DFT results

Mn5WSc2B2 (P4/mbm)
functional: DFT-r2SCAN
minimum Mn–B interatomic distance: 2.17 Å
minimum W–Mn interatomic distance: 2.60 Å
minimum Sc–B interatomic distance: 2.66 Å